bare Ir(111), ordered monolayer of the thiol C10H5F17S (R-SH → RS* + ½ H2, R = 1H,1H,2H,2H-perfluorodecyl), 3.14 molecules per nm², 2 per cell by rev-vdW-DF2 (remark: this kind of calculation missed its lab check; such changes were mostly too negative) -> change in work function on coating -0.48 eV
gas-phase ion-pair formation e⁻ + V(NtBu)Br3 → VBr3⁻ + NtBu⁺ (rearranged) + e⁻ by B2GP-PLYP-D3(BJ)//ωB97X-D3(BJ) (remark: not checked against measurements; the double hybrid and the other functionals disagree) -> thermochemical threshold energy at 0 K 8.34 eV
polar orthorhombic hafnium oxide [Pca2$_1$, orthorhombic], pair made of a C-on-O substitution and a C-on-O substitution (C$_{\mathrm{O}}$–C$_{\mathrm{O}}$), charge +1, at a 4-fold site of O, C1 symmetry, atom: one of the defect's two C, with 1 C, 4 Hf and 2 O as neighbours by r²SCAN -> on-site force constant (stiffest axis, with all other atoms held) 57.9 eV/Å², on-site force constant (middle axis, with all other atoms held) 19.9 eV/Å², on-site force constant (softest axis, with all other atoms held) 6.28 eV/Å²
α-cristobalite SiO2(101) with 4.9 single silanols per nm², O atom (in Cl3HOV; bonded to H and V; donating an H bond to O) of the adsorbed product of the step O-H* + VOCl3 → O-VCl3(OH)*, coverage 0.61 per nm² by r2SCAN ΔSCF on r2SCAN+rVV10 geometries (remark: its lab check passed, but had no case like this; the product may have lower forms) -> core-level O 1s binding energy (from the vacuum level of the adsorbate-free surface, calibrated to one measured line) 537.70 eV, core-level O 1s binding-energy shift (relative to the substrate's own line) -0.28 eV, initial-state part of the O 1s shift (relative to the substrate's own line) 1.16 eV, final-state (screening) part of the O 1s shift (relative to the substrate's own line) -1.44 eV